rev-vdW-DF2 gives the reaction Ru(cymene)(chd)(g) + 43/3 O3(g) → Ru(s) + 16 CO2(g) + 11 H2O(g) (chd: 1,3-cyclohexadiene, cymene: p-cymene) (remark: this method missed its lab check, putting depositions too far uphill) a reaction energy (electronic) of -107.25 eV, a ΔG at 200 °C with each gas at 1 bar of -114.62 eV, a ΔG at 300 °C with each gas at 1 bar of -116.27 eV and a ΔG at 400 °C with each gas at 1 bar of -117.90 eV.

PW6B95-D3(BJ)//ωB97X-D3(BJ) predicts that the reactant complex of the gas-phase ligand exchange MoO2(acac)2 + SiH2Cl2 → MoO2(acac)Cl + SiH2ClOC(CH3)(CHC(CH3)(O)) (singlet; acac: acetylacetonate) (remark: not checked against measurements) has a 298 K enthalpy referenced to the isolated reactants of -29.0 kJ/mol.

r²SCAN molecular dynamics gives the recoil ejection of H from the surface of H-terminated Si(100)-(2×1) (one H per dimer atom) after addition of 5.1 HCl per nm² (kick along the outward normal to the H atom, which has 1 H-Si bond to the surface and lies 1.55 Å below the highest atom, 1.18 nm² cell at 0 K, one trajectory after a recoil of 4.123 eV) a magnetization integrated over the atomic spheres of the H at 1.98 fs of 0.00 μ_B, a magnetization integrated over the atomic spheres of the H at 4.31 fs of 0.00 μ_B, a magnetization integrated over the atomic spheres of the H at 7.44 fs of 0.25 μ_B, a magnetization integrated over the atomic spheres of the H at 12.57 fs of 0.33 μ_B, a magnetization integrated over the atomic spheres of the H at 25.32 fs of 0.37 μ_B and a magnetization integrated over the atomic spheres of the H at 62.42 fs of 0.38 μ_B.

DD-PBE0 on HSE06 geometries predicts that Zr on Al's site next to a vacancy of N in wurtzite AlN (P63mc) (charge +1, spin 1/2, about Cs symmetry, nucleus: Al with 3 N at 1.86 to 1.90 Å, 3.04 Å from the atom with the most spin, mean of 2 alike) has a ²⁷Al quadrupolar coupling constant of 10.2 MHz and a Voronoi atomic spin population ρ of 0.053 electrons.

LAK on r²SCAN geometries predicts that an O atom (bonded to 2 In and 2 Zn; 2.92 Å from the defect) at an O vacancy holding two H (charge 0; as two H on metals; the missing O was bonded to 1 Ga and 2 Zn; nearest metals Ga at 1.9 Å, Zn at 1.9 Å, Zn at 2.1 Å, Zn at 3.1 Å and Ga at 3.3 Å) in amorphous In-Ga-Zn oxide (In:Ga:Zn = 1:1:2) (remark: such values missed their lab check; a learned potential made the glass) has a NQCC C_Q for ¹⁷O of -2.96 MHz.

HSE06 predicts that a Rh dopant on a Ti site in rhombohedral barium metatitanate (with the pure elements as reservoirs) (remark: a hybrid suits this metal reservoir poorly; not checked against measurements) has a formation energy at the VBM for charge state -2 of 12.67 eV and a formation energy at the VBM for charge state -3 of 16.22 eV.

HSE06 on r²SCAN geometries predicts that an O atom (bonded to 2 In and 2 Zn; to 1 In and 3 Zn without the defect; 1.80 Å from the defect) at an O vacancy (charge +2; the missing O was bonded to 2 In and 2 Zn; nearest metals In at 2.2 Å, Zn at 2.3 Å, Zn at 2.5 Å, In at 2.7 Å and Zn at 2.9 Å) in amorphous In-Zn-O with In:Zn = 1:1 (remark: such values missed their lab check; a learned potential made the glass; includes a lasting rearrangement of the glass; the sign means little, as η is near 1) has a NQCC C_Q for ¹⁷O of 1.94 MHz.

transition-state theory on rev-vdW-DF2//r²SCAN+rVV10 predicts that the reaction O-SiHCl2* + H2O2 → O-SiCl2(OH)* + H2O (oxidant's insertion; following O-H* + SiHCl3 → O-SiHCl2* + HCl; the grafted Si is bonded to one O of the surface) on (101) surface of α-cristobalite SiO₂ with 4.9 Q³ silanols per nm² (1.63 nm² cell) (remark: not checked against measurements; a lower path may exist) has a common logarithm of the reaction rate in s⁻¹ per open site under 1 Torr of reactant gas at 100 °C of 1.0, a common logarithm of the reaction rate in s⁻¹ per open site under 1 Torr of reactant gas at 200 °C of 1.0, a common logarithm of the reaction rate in s⁻¹ per open site under 1 Torr of reactant gas at 300 °C of 1.0, a common logarithm of the reaction rate in s⁻¹ per open site under 1 Torr of reactant gas at 400 °C of 1.0, a base-10 logarithm of the forward reaction rate constant (s⁻¹) from the adsorbed complex at 100 °C of 4.1 and a base-10 logarithm of the forward reaction rate constant (s⁻¹) from the adsorbed complex at 200 °C of 5.7.

harmonic transition-state theory on optB88-vdW//rev-vdW-DF2 predicts that Al(CH₃)₃* + ZrCl₄* → Al(CH₃)₃Cl* + ZrCl₃* over Al-terminated ZrAl₃(110) in the D0_23 structure (remark: the same calculation in rev-vdW-DF2 missed its lab check on barriers) has a log10 of the forward rate constant in site⁻¹ s⁻¹ at 200 °C and unit coverages of -2.5, a log10 of the forward rate constant in site⁻¹ s⁻¹ at 300 °C and unit coverages of 0.4, a log10 of the forward rate constant in site⁻¹ s⁻¹ at 400 °C and unit coverages of 2.4 and a log10 of the backward rate constant in site⁻¹ s⁻¹ at 300 °C and unit coverages of 7.6.

LAK on r²SCAN geometries gives an O atom (bonded to 2 In and 1 Ga; 2.83 Å from the defect) at an O vacancy with one H 4.3 Å away (charge -1; as H on metal; the missing O was bonded to 1 In and 2 Ga; the metals nearest to the vacant site are Ga at 1.6 Å, Ga at 1.7 Å, In at 1.8 Å, Ga at 2.7 Å and Ga at 4.2 Å) in amorphous In-Ga oxide (In:Ga = 1:1) (remark: such values missed their lab check; a learned potential made the glass; metals trap two of the electrons, and in HSE06 such forms are almost never as stable as charge +1) a NQCC C_Q for ¹⁷O of 4.18 MHz.

LAK on r²SCAN geometries predicts that a Zn atom (bonded to 4 O; 3.43 Å from the defect) at an O vacancy (charge 0; the missing O was bonded to 1 Ga and 3 Zn; nearest metals Ga at 1.4 Å, Zn at 1.6 Å, Zn at 2.2 Å, Zn at 2.3 Å and Zn at 3.2 Å) in amorphous Ga-Zn oxide (Ga:Zn = 1:2) (remark: such values missed their lab check; a learned potential made the glass) has a QCC C_Q for Zn-67 of 39.7 MHz.

harmonic transition-state theory on optB88-vdW//rev-vdW-DF2 predicts that the CH₃NCH* fragmentation step giving CH₃N* + CH* on a CoSi₂(110) slab with an Co/Si mixed termination (remark: the same calculation in rev-vdW-DF2 missed its lab check on barriers) has a 200 °C forward rate constant, log10(k/s⁻¹) of 1.9, a 300 °C forward rate constant, log10(k/s⁻¹) of 3.8, a 400 °C forward rate constant, log10(k/s⁻¹) of 5.1 and a log10 of the backward rate constant in site⁻¹ s⁻¹ at 300 °C and unit coverages of -0.7.

ωB97M-V/C-PCM//B3LYP-D4 gives the aqueous oxidation of the Si-C bond of SiF3-CH2SiH3 (a cluster model of SiC or SiCO) by peracetic acid (3 further explicit waters, etchant at 1 mol/L, multistep oxidation) (remark: this method missed its lab check) a reactant-complex free energy at 25 °C, referenced to the free reactants of 34.2 kJ/mol, a Gibbs energy of the first transition state relative to the separated reactants (2 Si-O bonds form and H transfer, 25 °C) of 83.3 kJ/mol, a relative Gibbs energy of the intermediate adduct (25 °C, separated reactants taken as zero) of 57.7 kJ/mol and a relative Gibbs energy of the post-reaction complex (25 °C, separated reactants as zero) of -282.6 kJ/mol.

HISS predicts that a vacancy of O next to interstitial H in HfZrO4 (Pc) (on the O site with 2 Hf + 1 Zr neighbours at a mean 2.11 Å, net spin 1 μB at charge +2 and 0 μB at charge +1, in a metastable form at charge +2) (remark: one charge is never the lowest (negative U); the pair isn't bound at some charges) has a mass-weighted atomic displacement between the relaxed +2 and +1 charge states of 3.42 amu^½ Å and a largest single-atom relaxation between charge states +2 and +1 of 0.17 Å.

RPBE//r²SCAN+rVV10 gives the ligand transfer F* + SnCl4 → Cl* + SnFCl3, which hands Cl to the added Zr atom (originally bonded to 6 F) on β-ZrF₄(100) with one ZrF₄ adunit (1.54 nm² cell) (remark: r2SCAN+rVV10 missed its lab check on barriers; a higher saddle may lie on the way; the saddle may be that of another motion) an intrinsic activation energy (relative to the adsorbed reactant) of -0.29 eV, a transition-state energy relative to the separated reactants of 1.02 eV, a reverse barrier from the adsorbed products of 0.09 eV and an overall activation barrier including product desorption (maximum energy increase from any state to a subsequent one) of 1.31 eV.

LC-ωPBE-D3(BJ)/SMD//B3LYP-D4 gives the wet chemical oxidation of the Ge-Si bond in SiGe (cluster model GeH₂(SiH₃)-SiH₃) by aqueous Br₂ (3 further explicit waters, etchant at 1 mol/L, one-step oxidation) (remark: this method missed its lab check) a reactant-complex free energy at 25 °C, referenced to the free reactants of 54.6 kJ/mol, a ΔG_TS vs. isolated reactants (Ge–Br + Si–Br formation, Ge–Si + Br–Br scission, T = 25 °C) of 124.9 kJ/mol and a relative Gibbs energy of the post-reaction complex (25 °C, separated reactants as zero) of -253.3 kJ/mol.

r2SCAN predicts that Nb-doped ZnO (P63mc, 1.39% of Zn sites substituted, 5.9×10²⁰ cm⁻³) (periodic array of neutral dopants, at the undoped r2SCAN lattice, site symmetry m, no spin-orbit coupling) (remark: not checked against measurements; another form is close in energy, and other methods may prefer it) has a ΔE_V on doping (host-core aligned) of -0.011 eV, an unfolded spectral weight of the valence band maximum of 91 %, a Nb character at the top of the valence band of 0.0 %, a VB edge exchange splitting (minority spin minus majority spin) of 0.001 eV, a doping-induced conduction band edge shift (aligned at the host cores) of -0.029 eV and a spectral weight P_Km(k) of the conduction band edge state of 98 %.

G0W0@ωB97X-D3(BJ)//ωB97X-D3(BJ) gives gaseous Rh(hfac)(cod) (name: (1,5-cyclooctadiene)(hexafluoroacetylacetonato)rhodium) (remark: not checked against measurements) a binding energy of occupied level 1, counted from the highest, with levels of like energy grouped of 7.9 eV, a binding energy of occupied level 2, counted from the highest, with levels of like energy grouped of 8.7 eV, a binding energy of occupied level 3, counted from the highest, with levels of like energy grouped of 8.7 eV, a binding energy of occupied level 4, counted from the highest, with levels of like energy grouped of 8.9 eV, a binding energy of occupied level 5, counted from the highest, with levels of like energy grouped of 9.7 eV and a binding energy of occupied level 6, counted from the highest, with levels of like energy grouped of 10.0 eV.

transition-state theory on RPBE with PBEsol's prefactor predicts that a single Pb atom adsorbed on Pd(100) (remark: the same calculation in r2SCAN+rVV10 missed its lab check on barriers; the slab's magnetism may be an artefact; the prefactor is assumed, and may be tenfold off) has a per-path rate constant for adatom exchange with a surface atom at 25 °C of 0.00068 s⁻¹, a per-path rate constant for adatom exchange with a surface atom at 100 °C of 0.85 s⁻¹, a per-path rate constant for adatom exchange with a surface atom at 250 °C of 2900 s⁻¹ and a per-path rate constant for adatom exchange with a surface atom at 400 °C of 270000 s⁻¹.

HSE06-D3(BJ)//r²SCAN+rVV10 with a CCSD(T) cluster correction gives the reaction CH2CH(CH3)2* → H* + CH2C(CH3)2(g) (β-hydride elimination; the group's β H atom goes to the Ge atom that bore the alkyl) at the two atoms of one dimer (Ge-CH2CH(CH3)2 and Ge-H) on H-terminated Ge(001)-(2×1) except at the reaction site (2.56 nm² cell) (remark: not checked against measurements) an activation barrier of 3.41 eV and a reverse barrier from the adsorbed products of 2.28 eV.

r2SCAN gives an In atom (bonded to 5 O; 2.89 Å from the defect) at interstitial H (charge -1; as H on metal; nearest metals Ga at 1.6 Å, In at 2.9 Å, In at 3.1 Å, Zn at 3.2 Å and In at 3.3 Å) in amorphous In-Ga-Zn oxide (In:Ga:Zn = 10:1:1) (remark: not checked against measurements; a learned potential made the glass; the structure isn't a minimum in HSE06; usually not the lowest form at this charge; without the cell's charged background, about 0.2 eV higher per unit of positive charge; with the core hole its sign may differ) an In 1s binding energy shift in the initial-state approximation, relative to the In mean in the pristine film of 0.47 eV and an initial-state contribution to the In 1s binding energy shift, referenced to the same atom with no defect present of 0.02 eV.

r²SCAN ΔSCF on r²SCAN+rVV10 geometries gives a surface Ta atom (bonded to H and 10 Ta, and to N of the adsorbate; 0.1 Å above the adsorbate-free surface's top heavy atom) beside reacted SiMe2(NMe2)2 (split into C4H12NSi (on Ta), C2H5N (on Ta) and H (on Ta)) on uncovered (110) face of tantalum (coverage 0.81 per nm²) (remark: its lab check passed, but had no case like this; other products may be lower) an E_B(Ta 4f7/2) (E_F = 0, calibrated to one experimental line) of 22.23 eV, a Ta 4f7/2 core-level shift with respect to the substrate line of 0.66 eV, a Ta 4f7/2 BE shift from the substrate line (initial-state part only) of 0.70 eV and a Ta 4f7/2 final-state shift vs. the substrate line of -0.04 eV.

PBEsol predicts that polar o-HfO₂ with 6.25% of the cations replaced by Ag and 4.69% of the O sites left vacant as compensation (stress-free, one quasi-random Hf30Ag2O61 cell, uniform polarization reversal through the tetragonal structure) (remark: the same calculation in r2SCAN+rVV10 missed its lab check; the tetragonal structure is no minimum here, so the path may pass by others; real films switch at far lower fields) has an intrinsic coercive field for forward switching, from the steepest slope of the energy path of 11.1 MV/cm and an ideal coercive field from the steepest point of the switching energy profile, backward of 6.0 MV/cm.

PBEsol on HSE06 geometries predicts that Ti on Hf's site next to interstitial O in monoclinic HfO2 (P21/c) (charge -1, spin 1/2, about C1 symmetry, nucleus: O with 2 O at 2.03 to 2.30 Å and 3 Hf at 2.12 to 2.32 Å, part of the defect and with the most spin) (remark: this charge is never the stable one) has a ¹⁷O isotropic hyperfine coupling constant of -37.4 MHz, an anisotropic part b of the ¹⁷O hyperfine interaction (A∥ = a_iso + 2b) of -82.8 MHz, an e²qQ/h for ¹⁷O of -7.00 MHz and a Voronoi atomic spin population ρ of 0.522 electrons.